Computed values

Formula  Space group  Functional  Remark  E_f [eV atom⁻¹]
Pb2ZrSnO6  Cm  GGA-PBE  doubtful: it includes the strain energy of another functional's geometry  -1.86
BeZnS2  P3m1  GGA-PBE  -  -0.87
Sc2YAlO6  R3  LDA  doubtful: it includes the strain energy of another functional's geometry  -3.70
Fe7PtMnNi5  P4mm  r²SCAN  doubtful: it includes the strain energy of another functional's geometry  -0.03